Simulation summary

amorphous In2O3, 72 In atoms, defect-free, quenched sample 7; DFT (r2SCAN) (remark: not checked against measurements; a learned potential made the glass); In 1s XPS binding energy shift from the all-In average (initial-state approximation, mean of the 6 sites coordinated to 4 O) 0.22 eV; In 1s XPS binding energy shift from the all-In average (initial-state approximation, mean of the 32 sites coordinated to 5 O) 0.05 eV; In 1s XPS binding energy shift from the all-In average (initial-state approximation, mean of the 34 sites coordinated to 6 O) -0.09 eV